First-principles data

Yb3P2S8 [P-3m1] was studied in r2SCAN+rVV10, where its absorptive part ε2 of the interband dielectric function averaged from 800 to 2500 nm equals 3.4.

CaCu4P2 [P42/mnm] was studied in r²SCAN, where its absorptive part ε2 of the interband dielectric function averaged from 800 to 2500 nm equals 14.

Within r²SCAN, Ga-I is found to have an absorptive part ε2 of the interband dielectric function averaged from 800 to 2500 nm of 36.

Within r²SCAN, monoclinic TaW8Mo3 [C2/m] is found to have an absorptive part ε2 of the interband dielectric function averaged from 800 to 2500 nm of 27.

Within r²SCAN, Nb2AuIn [I4/mmm] is found to have an absorptive part ε2 of the interband dielectric function averaged from 800 to 2500 nm of 22.

hexagonal Ti4GaGeN2 [P-6m2] was studied in r²SCAN, where its absorptive part ε2 of the interband dielectric function averaged from 800 to 2500 nm equals 37.

rhombohedral NaEuS2 [R-3m] was studied in r²SCAN, where its absorptive part ε2 of the interband dielectric function averaged from 800 to 2500 nm equals 3.5.

Within r²SCAN, monoclinic Y2Pd3Ag2 [C2/m] is found to have an absorptive part ε2 of the interband dielectric function averaged from 800 to 2500 nm of 29.

Within r2SCAN+rVV10, monoclinic Zr4SnTe5 [C2/m] is found to have an absorptive part ε2 of the interband dielectric function averaged from 800 to 2500 nm of 14.

Sc8CN3S4 [R-3m] was studied in r²SCAN, where its absorptive part ε2 of the interband dielectric function averaged from 800 to 2500 nm equals 1.2.

tetragonal Ti4TaRh3 [P4/mmm] was studied in r²SCAN, where its absorptive part ε2 of the interband dielectric function averaged from 800 to 2500 nm equals 45.

Within r2SCAN+U, tetragonal KPu2F6 [I4/mmm] is found to have an absorptive part ε2 of the interband dielectric function averaged from 800 to 2500 nm of 0.21.

monoclinic Ag6Au5Zn [C2/m] was studied in r²SCAN, where its absorptive part ε2 of the interband dielectric function averaged from 800 to 2500 nm equals 17.

tetragonal ZrRhPtIn [I-4m2] was studied in r²SCAN, where its absorptive part ε2 of the interband dielectric function averaged from 800 to 2500 nm equals 29.

tetragonal Ti4TaC4 [I4/m] was studied in r²SCAN, where its absorptive part ε2 of the interband dielectric function averaged from 800 to 2500 nm equals 23.

orthorhombic NiGe2 [Cmce] was studied in r²SCAN, where its absorptive part ε2 of the interband dielectric function averaged from 800 to 2500 nm equals 34.

orthorhombic Ca3Ni2Sn3 [Cmcm] was studied in r²SCAN, where its absorptive part ε2 of the interband dielectric function averaged from 800 to 2500 nm equals 23.

Within r2SCAN+rVV10, monoclinic Y6InAs2Te3 [C2/m] is found to have an absorptive part ε2 of the interband dielectric function averaged from 800 to 2500 nm of 14.

Within r²SCAN, tetragonal BaMgZnSn2 [I-4m2] is found to have an absorptive part ε2 of the interband dielectric function averaged from 800 to 2500 nm of 18.

tetragonal V3MnFe2 [P4/mmm] was studied in r²SCAN, where its absorptive part ε2 of the interband dielectric function averaged from 800 to 2500 nm equals 38.

Zr3Rh5Si2 [P4/mbm] was studied in r²SCAN, where its absorptive part ε2 of the interband dielectric function averaged from 800 to 2500 nm equals 28.

Within r²SCAN, orthorhombic Y2Zn2Ga3 [Cmcm] is found to have an absorptive part ε2 of the interband dielectric function averaged from 800 to 2500 nm of 28.

tetragonal Cu4Ag [P4/nmm] was studied in r²SCAN, where its absorptive part ε2 of the interband dielectric function averaged from 800 to 2500 nm equals 6.9.

Rh2CuAl8 [C2/m] was studied in r²SCAN, where its absorptive part ε2 of the interband dielectric function averaged from 800 to 2500 nm equals 40.